Calculated properties

CrB on c-BN(110); r2SCAN; interface energy 4.99 J/m²
NiSi/GaSb(110); r2SCAN; interface energy 0.99 J/m²
WSi2/c-BN(001); r2SCAN; interface energy 4.77 J/m²
ScSb/c-BN(110); r2SCAN; interface energy 3.10 J/m²
Ni2In/β-Ga2O3(-201); r2SCAN; interface energy 0.85 J/m²
Pt2Si/4H-SiC(0001); r2SCAN; interface energy 1.48 J/m²
Ca5Si3/AlGaAs2(001); r2SCAN; interface energy -0.99 J/m²
Sc5Si3/GaN(000-1); r2SCAN; interface energy -1.06 J/m²
Mo3Si/Si(111); r2SCAN; interface energy 1.17 J/m²
NbB2/AlN(000-1); r2SCAN; interface energy 1.85 J/m²
Sc on InAlP2(001); r2SCAN; interface energy -2.62 J/m²
CoGa3/InGaAs2(001); r2SCAN; interface energy 0.81 J/m²